DFT results

[r2SCAN+rVV10] Y2PSe (P4/mmm): B_0 = 92 GPa
[r2SCAN+rVV10] Hg2GeS2 (P-4m2): B_0 = 26 GPa
[DFT (PBEsol)] AlZnNi3Ge5 (Immm): B_0 = 123 GPa
[DFT (r2SCAN)] Sc2LuNdO6 (P2_1/m): B_0 = 178 GPa